First-principles data

cementite (iron carbide) (space group Pnma) by LAK => near-Fermi-level density of states (DOS, window half-width ≈ 0.4 eV) 0.548 states/eV per atom, DOS spin polarization near E_F -33.58 %, largest atomic spin magnetic moment 2.704 μB
rhombohedral PtCo2RuSi8 (space group R3m), (0001) plane strained biaxially by -3%, remaining dimensions unchanged by DFT (PBE) => near-Fermi-level density of states (DOS, window half-width ≈ 0.4 eV) 0.320 states/eV per atom, strain energy per atom 30.86 meV/atom, direction-averaged in-plane stress σ_ip (positive for tension) -12.38 GPa
monoclinic Ni6Pd2Ge7Si (space group Pm), ε_biax = -0.5% in the (001) plane by r2SCAN meta-GGA => near-Fermi-level density of states (DOS, window half-width ≈ 0.4 eV) 0.297 states/eV per atom, strain energy per atom 0.647 meV/atom, direction-averaged in-plane stress σ_ip (positive for tension) -1.218 GPa
monoclinic W3NbO8 (space group Cm) by DFT (PBE) => near-Fermi-level density of states (DOS, window half-width ≈ 0.4 eV) 0.305 states/eV per atom
monoclinic V2TiWO8 (space group Pm), sheared by +1.8% between the [010] and [001] axes by r2SCAN meta-GGA => near-Fermi-level density of states (DOS, window half-width ≈ 0.4 eV) 0.296 states/eV per atom, DOS spin polarization near E_F 79.98 %, largest atomic spin magnetic moment 1.637 μB
monoclinic Nb2TiWO8 (space group Pm), [001] axis strained uniaxially by -1% by DFT (PBEsol) => near-Fermi-level density of states (DOS, window half-width ≈ 0.4 eV) 0.475 states/eV per atom, strain energy per atom 0.535 meV/atom, stress along the uniaxial loading direction (positive for tension) -1.396 GPa
orthorhombic AlB5P6 (space group Amm2), under 1 GPa by GFN1-xTB (tight binding) => near-Fermi-level density of states (DOS, window half-width ≈ 0.4 eV) 0.099 states/eV per atom
orthorhombic TaWO4 (space group Pmn21), under 12 GPa by DFT (PBEsol) => near-Fermi-level density of states (DOS, window half-width ≈ 0.4 eV) 0.209 states/eV per atom, ΔH relative to I-4m2 0.890 meV/atom
orthorhombic ordered Ni2Ge0.5Si0.5 (space group Pmmn), [010] axis strained uniaxially by +0.8% by DFT (PBE) => near-Fermi-level density of states (DOS, window half-width ≈ 0.4 eV) 0.546 states/eV per atom, strain energy per atom 0.593 meV/atom, stress along the uniaxial loading direction (positive for tension) 1.930 GPa
CrVAs2Cl2 (space group P-6m2), +1% uniaxial strain along [11-20] by DFT-LDA (remark: doubtful) => near-Fermi-level density of states (DOS, window half-width ≈ 0.4 eV) 0.593 states/eV per atom, largest atomic spin magnetic moment 0.748 μB
spinel Ni2CoS4 (space group Fd-3m), ε_biax = +2.4% in the (001) plane by r2SCAN meta-GGA => near-Fermi-level density of states (DOS, window half-width ≈ 0.4 eV) 0.530 states/eV per atom, strain energy per atom 12.23 meV/atom, direction-averaged in-plane stress σ_ip (positive for tension) 5.247 GPa
monoclinic V2HfC3 (space group C2/m) by DFT (PBEsol) => near-Fermi-level density of states (DOS, window half-width ≈ 0.4 eV) 0.466 states/eV per atom
NbWSn2S8 (space group P3m1), at 6 GPa by r2SCAN+rVV10 (remark: doubtful) => near-Fermi-level density of states (DOS, window half-width ≈ 0.4 eV) 0.232 states/eV per atom
trigonal Cu2CdO3 (space group P3m1) by WC => near-Fermi-level density of states (DOS, window half-width ≈ 0.4 eV) 0.770 states/eV per atom, DOS spin polarization near E_F -6.85 %, largest atomic spin magnetic moment 0.143 μB
ZrWSn2S8 (space group C2/m), +1.12% shear strain between [010] and [001] by DFT-LDA => near-Fermi-level density of states (DOS, window half-width ≈ 0.4 eV) 0.381 states/eV per atom, strain energy per atom 0.145 meV/atom, σ_shear 0.189 GPa
orthorhombic NbTa2PS10 (space group Pmm2), under 1.5 GPa by DFT (PBEsol) (remark: doubtful: the cells may differ in a second way, such as a distortion that only some of them made, so their differences needn't come from the stated change) => near-Fermi-level density of states (DOS, window half-width ≈ 0.4 eV) 0.402 states/eV per atom
monoclinic ordered SnS0.75Se1.25 (space group Cm), using the W4S3Se5 cell parameters by PBE+D3(BJ) => near-Fermi-level density of states (DOS, window half-width ≈ 0.4 eV) 0.420 states/eV per atom
monoclinic Cr2CuS2Te2 (space group Cm), ε_biax = -1.5% in the (100) plane by DFT (PBEsol) => near-Fermi-level density of states (DOS, window half-width ≈ 0.4 eV) 0.347 states/eV per atom, DOS spin polarization near E_F 36.41 %, largest atomic spin magnetic moment 2.803 μB, strain energy per atom 3.408 meV/atom, direction-averaged in-plane stress σ_ip (positive for tension) -1.798 GPa
Hf5Zr2N7 (space group C2/m) by DFT (PBE) => near-Fermi-level density of states (DOS, window half-width ≈ 0.4 eV) 0.308 states/eV per atom
orthorhombic Ru2SrBaO6 (space group Imm2) by DFT (PBE) => near-Fermi-level density of states (DOS, window half-width ≈ 0.4 eV) 0.523 states/eV per atom, DOS spin polarization near E_F -14.69 %, largest atomic spin magnetic moment 1.182 μB
trigonal Nb3TiHf2N6 (space group P3m1), [11-20] axis strained uniaxially by +3% by DFT (PBEsol) => near-Fermi-level density of states (DOS, window half-width ≈ 0.4 eV) 0.397 states/eV per atom
orthorhombic TiWO4 (space group Pmn21) by DFT (PBE) (remark: doubtful: the average over energy may be far from the value at the Fermi level itself, and can even change the other way) => near-Fermi-level density of states (DOS, window half-width ≈ 0.4 eV) 0.422 states/eV per atom
hexagonal ZrTaN2 (space group P-6), using the TaVN2 cell parameters by TPSS => near-Fermi-level density of states (DOS, window half-width ≈ 0.4 eV) 0.308 states/eV per atom
rhombohedral ordered CoGe0.625Si0.375 (space group R3), sheared by +6.75% between the [0001] and [1-100] axes by DFT (PBE) => near-Fermi-level density of states (DOS, window half-width ≈ 0.4 eV) 0.471 states/eV per atom, strain energy per atom 14.19 meV/atom, σ_shear 5.585 GPa
monoclinic B6N3AsP2 (space group Cm), ε_biax = +2% in the (001) plane by DFT (PBEsol) => near-Fermi-level density of states (DOS, window half-width ≈ 0.4 eV) 0.038 states/eV per atom, strain energy per atom 12.65 meV/atom, direction-averaged in-plane stress σ_ip (positive for tension) 10.95 GPa
monoclinic SnNbO4 (space group P2/c) by DFT (PBEsol) => near-Fermi-level density of states (DOS, window half-width ≈ 0.4 eV) 0.274 states/eV per atom
orthorhombic Sn2CdPb3S6 (space group Cmmm), ε_biax = +1.5% in the (100) plane by r2SCAN meta-GGA (remark: doubtful: the average over energy may be far from the value at the Fermi level itself, and can even change the other way) => near-Fermi-level density of states (DOS, window half-width ≈ 0.4 eV) 0.023 states/eV per atom
orthorhombic NiRu3Si8 (space group Pmmm), using the Co3NiSi8 cell parameters by DFT (PBEsol) => near-Fermi-level density of states (DOS, window half-width ≈ 0.4 eV) 0.331 states/eV per atom
trigonal WSiC2 (space group P3m1), ε_biax = +0.75% in the (0001) plane by DFT (PBEsol) => near-Fermi-level density of states (DOS, window half-width ≈ 0.4 eV) 0.338 states/eV per atom, strain energy per atom 1.790 meV/atom, direction-averaged in-plane stress σ_ip (positive for tension) 3.292 GPa
orthorhombic Al8NbTa2Ti (space group Imm2) by DFT (PBE) => near-Fermi-level density of states (DOS, window half-width ≈ 0.4 eV) 0.452 states/eV per atom
tetragonal ZrNbSi2O8 (space group I-4m2) by rSCAN => near-Fermi-level density of states (DOS, window half-width ≈ 0.4 eV) 0.220 states/eV per atom
monoclinic Zr5HfN6 (space group C2/m), [010] axis strained uniaxially by +1.5% by DFT-LDA => near-Fermi-level density of states (DOS, window half-width ≈ 0.4 eV) 0.321 states/eV per atom